Computed values

We ran DFT-PBE on Pr2Ni2I (space group P63/mmc) and found that its net spin moment is 1.0 Bohr magnetons per atom.
We ran MACE-MPA-0 (machine-learned potential) on Hg substituting for In (3-fold site) in In2NAs (space group R3m) (1 in 14) and found that its substitution energy E$_{sub}$ is 1.3 eV.
When La$_{4}$N$_{3}$HF$_{2}$ (space group Pm) is calculated with DFT-PBEsol, the ΔE$_{f}$ is -2.1 eV per atom.
We ran DFT-PBEsol on the (100) TiWO$_{5}$ surface (space group Pmn2$_{1}$) (7.6 Å thick) and found that its calculated band gap is 2.0 eV.